According to DFT-PBEsol, HfWTi3C5 in R3m (-1.5% (0001) biaxial strain, out-of-plane dimension fixed) has a density of states within about 0.2 eV of the Fermi level of 0.218 states/eV per atom, an energy relative to the unstrained cell of 10.56 meV/atom and a mean in-plane stress, positive in tension of -11.20 GPa. At the DFT (r2SCAN) level, ThHg2 in P6_3/mmc (under biaxial strain of -2.4% in the (10-10) plane) shows a density of states within about 0.2 eV of the Fermi level of 0.376 states/eV per atom and a mean in-plane stress, positive in tension of -3.055 GPa. At the DFT-PBE level, Ba2BiNbO6 in P4/mmm (under 3 GPa pressure) shows a density of states within about 0.2 eV of the Fermi level of 0.124 states/eV per atom. According to DFT-PBE, A7 elemental antimony (under 3 GPa pressure) (remark: doubtful) has a density of states within about 0.2 eV of the Fermi level of 0.116 states/eV per atom. According to DFT-PBEsol, Mo2Ir2NiSi4 in P3m1 has a density of states within about 0.2 eV of the Fermi level of 0.473 states/eV per atom. At the revTPSS level, NbRh2 in P6_422 (under 4.5 GPa pressure) shows a density of states within about 0.2 eV of the Fermi level of 0.905 states/eV per atom. At the rev-vdW-DF2 level, fluorite-type PtSn2 shows a density of states within about 0.2 eV of the Fermi level of 0.379 states/eV per atom and a mean Fermi velocity of 8.697 10⁵ m/s. At the DFT (LDA) level, MnCoPt3Ni3 in P-4m2 (under biaxial strain of -0.75% in the (001) plane) shows a density of states within about 0.2 eV of the Fermi level of 1.424 states/eV per atom, a largest spin moment on one atom of 2.791 μB, an energy relative to the unstrained cell of 1.405 meV/atom, a mean in-plane stress, positive in tension of -2.528 GPa and a spin polarisation near the Fermi level of 40.87 %. According to DFT-PBEsol, AuCuSn8 in C222 (remark: doubtful) has a density of states within about 0.2 eV of the Fermi level of 0.487 states/eV per atom. At the rev-vdW-DF2 level, Ge2BiScO5 in P3m1 shows a density of states within about 0.2 eV of the Fermi level of 0.243 states/eV per atom. According to DFT-PBE, Ba2GaFeO4F2 in I4/mmm (in the unit cell of Ba2ScGaO4F2) (remark: doubtful) has a density of states within about 0.2 eV of the Fermi level of 0.269 states/eV per atom and a spin polarisation near the Fermi level of -62.03 %. At the DFT (r2SCAN) level, HfNbN2 in P-6m2 shows a density of states within about 0.2 eV of the Fermi level of 0.334 states/eV per atom.